First-principles data

A neutral missing Co atom (next to 5 Fe and 3 Ge) in Fe2Co3Ge in P-3m1 (supercell of 36 atoms) was studied in GAM (remark: doubtful), where its density of states within about 0.4 eV of the Fermi level equals 0.483 states/eV per atom and its spin polarisation near the Fermi level equals -38.68 %.
Within DFT (PBEsol), Ce substituting for Mo in MoP2 in Cmc21 (1 in 12) is found to have a density of states within about 0.4 eV of the Fermi level of 0.314 states/eV per atom.
Within r2SCAN+rVV10, a Zr atom occupying a Nb lattice site in HfNbMn2 in P4/mmm (1-in-8 replacement) is found to have a density of states within about 0.4 eV of the Fermi level of 0.784 states/eV per atom, a spin polarisation near the Fermi level of -56.28 % and a largest spin moment on one atom of 0.726 μB.
Within PBEsol+SOC, plutonium trihydride in P-3m1 is found to have a density of states within about 0.4 eV of the Fermi level of 1.046 states/eV per atom, a largest spin moment on one atom of 4.370 μB and a largest orbital moment on one atom, in size of 2.589 μB.
A neutral missing Cu atom in Nb5Pt4Cu in P4/mmm (supercell of 40 atoms) was studied in DFT (PBEsol) (remark: doubtful), where its density of states within about 0.4 eV of the Fermi level equals 0.784 states/eV per atom.
RhAu2Zn3 in P4/mmm was studied in TASK, where its density of states within about 0.4 eV of the Fermi level equals 0.244 states/eV per atom.
Within hybrid DFT (HSE06), a Sn atom occupying an Al lattice site (2-fold site) in BaMn2Al9 in P6/mmm (11.1% Sn substitution) is found to have a density of states within about 0.4 eV of the Fermi level of 0.317 states/eV per atom, a spin polarisation near the Fermi level of -17.42 %, a net spin moment of the cell of 4.206 μB and a largest spin moment on one atom of 2.868 μB.
Within DFT-LDA, a neutral Si vacancy (site 7 of 8) in TiPt4Pd3Si8 in Pm (32-atom cell) is found to have a density of states within about 0.4 eV of the Fermi level of 0.412 states/eV per atom.